Cd₃Pt₄Li in No. 139 was studied in PET-OMAD-S (machine-learned potential), where its formation energy equals -0.4 eV per atom.

cubic MgO₂ (+3% [001] uniaxial strain, lateral dimensions fixed) was studied in WC, where its lowest optical phonon at the zone centre (negative if imaginary) equals 210.6 cm⁻¹.

Rb₂KAlF₆ in No. 164 was studied in r2SCAN meta-GGA, where its volume equals 20 Å³ per atom.

BiFeB₂O₆ in No. 148 was studied in r2SCAN meta-GGA (remark: not the ground state; without LO-TO splitting), where its highest zone-center phonon equals 1231 cm⁻¹.